Simulation summary

monoclinic HfO2 (P21/c), Sn on Hf's site next to a vacancy of O, on the O site with 3 Hf neighbours at a mean 2.08 Å, net spin 0 μB at charge 0 and 1 μB at charge -1 by HSE06 → mass-weighted displacement ΔQ between the charge states (0/-1) 3.39 amu^½ Å, largest displacement of an atom between the charge states (0/-1) 0.35 Å